Calculated properties

With r2SCAN, we obtain for the (0001) face of Fe₃GeTe₂ (P6₃/mmc, #194) a surface energy γ of 0.07 J/m². With r²SCAN+U, we obtain for the (110) face of trirutile Cr₂O₆W a surface energy γ of 1.28 J/m². With r²SCAN+rVV10, we obtain for the (112) face of intermetallic CaPtCu (Pnma, #62) a surface energy γ of 1.30 J/m². Calculations on the (331) face of ordered CdTe₀.₂₅Se₀.₇₅ (P4̄3m, #215) with r²SCAN+rVV10 yield a surface energy γ of 0.54 J/m². With r²SCAN+rVV10, we obtain for the (101̄0) face of potassium lead phosphide KPbP (P6₃mc, #186) a surface energy γ of 0.56 J/m². With r2SCAN, we obtain for the (101̄) face of barium strontium chromium oxide Ba₇Sr₈CrO₁₆ (C2/m, #12) a surface energy γ of 0.48 J/m². Calculations on the (101̄0) face of intermetallic Ho₂In (P6₃/mmc, #194) with r2SCAN yield a surface energy γ of 1.12 J/m². With r2SCAN, we obtain for the (110) face of weberite-type NbO₇Sm₃ (Cmcm, #63) a surface energy γ of 1.11 J/m².